Simulation summary

isolated W adatom on Cu(110) under 1.5% biaxial tensile strain
functional: transition-state theory on RPBE with r2SCAN+rVV10's prefactor
remark: not checked against measurements; the adatom is metastable, as it's lower once it enters or rearranges the surface; functionals disagree on its spin; the prefactor is assumed, and may be tenfold off
adatom-surface atom exchange rate per path at 25 °C: 9.5e+10 s⁻¹